bare (111)-oriented aluminum surface, ordered monolayer of the thiol C12H23F3S (R-SH → RS* + ½ H2, R = 12,12,12-trifluorododecyl), 4.15 molecules per nm², 2 per cell / BEEF-vdW on rev-vdW-DF2 geometries (remark: not checked against measurements; a thicker slab binds a little more weakly) / grafting energy per molecule from the vapour onto the ungrafted surface (favourable when negative) -1.89 eV
bare (111)-oriented silver surface, ordered monolayer of the phosphonic acid C11H23O3P (R-PO(OH)2 → RPO3H* + ½ H2, R = undec-10-enyl), 3.97 molecules per nm², 2 per cell / r2SCAN+rVV10 on rev-vdW-DF2 geometries (remark: not checked against measurements) / grafting energy per molecule from the vapour onto the ungrafted surface (favourable when negative) -2.22 eV / work function of the surface without the monolayer 4.55 eV
unpassivated (110) face of rutile-structured SnO₂, ordered monolayer of the phosphonic acid C2H7O3P (R-PO(OH)2 → RPO3H* + H*, R = ethyl, H* on a surface anion), 3.11 molecules per nm², 2 per cell / BEEF-vdW on rev-vdW-DF2 geometries (remark: not checked against measurements; sensitive to the slab's thickness; a proton has passed between the heads, so the equation gives their average form) / grafting energy per molecule from the vapour onto the ungrafted surface (favourable when negative) -2.80 eV
bare WC(0001), ending in W, ordered monolayer of the amine C12H27N (R-NH2 → RNH2*, R = dodecyl), 3.9 molecules per nm², 2 per cell / optB88-vdW on rev-vdW-DF2 geometries (remark: not checked against measurements) / grafting energy per molecule from the vapour onto the ungrafted surface (favourable when negative) -2.46 eV
bare monoclinic ZrO2(-111), ordered monolayer of the phosphonic acid C11H23O3P (R-PO(OH)2 → RPO3H* + H*, R = undec-10-enyl, H* on a surface anion), 4.51 molecules per nm², 2 per cell / optB88-vdW on rev-vdW-DF2 geometries (remark: not checked against measurements; a proton has passed between the heads, so the equation gives their average form) / grafting energy per molecule from the vapour onto the ungrafted surface (favourable when negative) -3.61 eV
surface-hydroxylated alpha-Al₂O₃(0001) with bridged OH groups at an areal density of 15.3 nm⁻², ordered monolayer of the aminosilane C10H16F9NSi (O-H* + R-SiMe2(NMe2) → O-SiMe2R* + HNMe2, R = 1H,1H,2H,2H-perfluorohexyl), 3.41 molecules per nm², 2 per cell / rev-vdW-DF2 (remark: not checked against measurements) / grafting energy per molecule from the vapour onto the ungrafted surface (favourable when negative) 0.58 eV / area-normalized reaction energy with respect to the uncoated substrate and the vapor (negative values favorable) 2.0 eV/nm²
bare tetragonal SrTiO3(001), TiO2-ended, ordered monolayer of the phosphonic acid C12H27O3P (R-PO(OH)2 → RPO3H* + H*, R = dodecyl, H* on a surface anion), 3.3 molecules per nm², 1 per cell / BEEF-vdW on rev-vdW-DF2 geometries (remark: not checked against measurements) / grafting energy per molecule from the vapour onto the ungrafted surface (favourable when negative) -3.46 eV
bare (101̄0) surface of GaN, ordered monolayer of the carboxylic acid C7H5F9O2 (R-COOH → RCOO* + H*, R = 1H,1H,2H,2H-perfluorohexyl, H* on a surface anion), 3.04 molecules per nm², 1 per cell / rev-vdW-DF2 (remark: not checked against measurements) / grafting energy per molecule from the vapour onto the ungrafted surface (favourable when negative) -3.93 eV / area-normalized reaction energy with respect to the uncoated substrate and the vapor (negative values favorable) -11.9 eV/nm²
bare (100) surface of TiN, ordered monolayer of the alcohol C12H26O (R-OH → RO* + ½ H2, R = dodecyl), 3.74 molecules per nm², 1 per cell / r2SCAN+rVV10 on rev-vdW-DF2 geometries (remark: not checked against measurements) / grafting energy per molecule from the vapour onto the ungrafted surface (favourable when negative) -2.45 eV / work function of the surface without the monolayer 2.80 eV
bare (111)-oriented nickel surface, ordered monolayer of the phosphonic acid C7H9O3P (R-PO(OH)2 → RPO3H* + ½ H2, R = benzyl), 3.85 molecules per nm², 2 per cell / r2SCAN+rVV10 on rev-vdW-DF2 geometries (remark: not checked against measurements) / grafting energy per molecule from the vapour onto the ungrafted surface (favourable when negative) -2.37 eV / work function of the surface without the monolayer 5.01 eV
bare β-Ga2O3(010), ordered monolayer of the carboxylic acid C13H26O2 (R-COOH → RCOO* + H*, R = dodecyl, H* on a surface anion), 1.46 molecules per nm², 1 per cell / optB88-vdW on rev-vdW-DF2 geometries (remark: not checked against measurements; the uncoated surface has a lower, rebuilt form) / grafting energy per molecule from the vapour onto the ungrafted surface (favourable when negative) -4.59 eV
bare Ru(0001), ordered monolayer of the phosphonic acid C18H39O3P (R-PO(OH)2 → RPO3* + H2, R = octadecyl), 3.17 molecules per nm², 1 per cell / rev-vdW-DF2 (remark: not checked against measurements) / grafting energy per molecule from the vapour onto the ungrafted surface (favourable when negative) -3.25 eV / area-normalized reaction energy with respect to the uncoated substrate and the vapor (negative values favorable) -10.3 eV/nm² / work function of the surface without the monolayer 5.38 eV
bare Rh(111), ordered monolayer of the thiol C11H24S (R-SH → RS* + ½ H2, R = undecyl), 4.02 molecules per nm², 1 per cell / BEEF-vdW on rev-vdW-DF2 geometries (remark: not checked against measurements) / grafting energy per molecule from the vapour onto the ungrafted surface (favourable when negative) -2.24 eV / work function of the surface without the monolayer 5.36 eV
bare (110) surface of NiAl, ordered monolayer of the phosphonic acid C10H6F17O3P (R-PO(OH)2 → RPO3* + H2, R = 1H,1H,2H,2H-perfluorodecyl), 3.46 molecules per nm², 2 per cell / BEEF-vdW on rev-vdW-DF2 geometries (remark: not checked against measurements) / grafting energy per molecule from the vapour onto the ungrafted surface (favourable when negative) -2.74 eV / work function of the surface without the monolayer 4.91 eV
bare (100)-oriented copper surface, ordered monolayer of the carboxylic acid C13H23F3O2 (R-COOH → RCOO* + ½ H2, R = 12,12,12-trifluorododecyl), 4.51 molecules per nm², 2 per cell / optB88-vdW on rev-vdW-DF2 geometries (remark: not checked against measurements) / grafting energy per molecule from the vapour onto the ungrafted surface (favourable when negative) -2.41 eV
bare θ-TaN(0001), ending in Ta, ordered monolayer of the thiol C12H26S (R-SH → RS* + ½ H2, R = dodecyl), 5.38 molecules per nm², 2 per cell / rev-vdW-DF2 (remark: not checked against measurements; the uncoated surface has a lower, rebuilt form) / grafting energy per molecule from the vapour onto the ungrafted surface (favourable when negative) -3.58 eV / area-normalized reaction energy with respect to the uncoated substrate and the vapor (negative values favorable) -19.3 eV/nm²